{"compound": "Ti3PtC", "space_group": "Imma, no. 74", "method": "r2SCAN", "B0 [GPa]": 194}
{"compound": "Sc6CoCu5", "space_group": "Immm", "method": "r2SCAN", "B0 [GPa]": 95}
{"compound": "CaMgSb", "space_group": "P4/nmm, no. 129", "method": "r2SCAN+rVV10", "B0 [GPa]": 45}
{"compound": "Li7TaO6", "space_group": "P1", "method": "r2SCAN", "B0 [GPa]": 100}
{"compound": "Pd23ZnSb12Te12", "space_group": "R3, no. 146", "method": "r2SCAN", "B0 [GPa]": 105}
{"compound": "Pb", "space_group": "Fm-3m, no. 225", "method": "r2SCAN", "B0 [GPa]": 44, "measured": "bulk modulus 43 GPa (298 K, isothermal)"}
{"compound": "Mg3Fe4V6O24", "space_group": "P-1, no. 2", "method": "r2SCAN", "B0 [GPa]": 96}
{"compound": "WTeSe", "space_group": "C2/m, no. 12", "method": "r2SCAN+rVV10", "B0 [GPa]": 45}
{"compound": "iridarsenite (IrAs2)", "space_group": "P21/c", "method": "r2SCAN+rVV10", "B0 [GPa]": 173}
{"compound": "MgCd4Te5", "space_group": "I-4m2", "method": "r2SCAN", "B0 [GPa]": 39}
{"compound": "C15 Laves phase CeIr2", "method": "PBEsol", "B0 [GPa]": 218}
{"compound": "CoMoC2O4N2H8", "space_group": "P21/c", "method": "r2SCAN+rVV10", "B0 [GPa]": 24}
{"compound": "ZrNiIr", "space_group": "P63/mmc", "method": "r2SCAN", "B0 [GPa]": 221}
{"compound": "CdZnTe2", "space_group": "C2/m, no. 12", "method": "r2SCAN", "B0 [GPa]": 35}
{"compound": "Pt6Cu5As", "space_group": "C2/m, no. 12", "method": "r2SCAN", "B0 [GPa]": 208}
{"compound": "Ti2V2SiC3", "space_group": "P6_3/mmc, no. 194", "method": "r2SCAN", "B0 [GPa]": 229}